crystal  symmetry  system  functional  remark  result
FePd₅(010) surface  Cmmm  outermost layer 2 Pd, subsurface FePd  r2SCAN  -  tensile surface stress averaged over directions 1.7 N/m
ZnBeSe2  I-42d  Se vacancy, in the growth that favours it most  r2SCAN with HSE06 band edges  further charges may be stable  formation energy with Fermi level in mid gap 2.16 eV
AlN  -  sulfur-on-nitrogen substitution paired with a gallium-on-aluminum substitution  r2SCAN  -  binding energy (positive if they attract) (Ga_Al(0) + S_N(+1) → Ga_Al–S_N(+1)) 0.15 eV; binding energy (positive if they attract) (Ga_Al(0) + S_N(0) → Ga_Al–S_N(0)) 0.27 eV
brannerite-type ZnV2O6  C2/m  N on O's site, site 4i at 0.35 0 0.89  r2SCAN with HSE06 band edges  -  unpaired electrons (charge +3) 0.00; unpaired electrons (charge +2) 1; unpaired electrons (charge +1) 0.00; unpaired electrons (charge -1) 0.00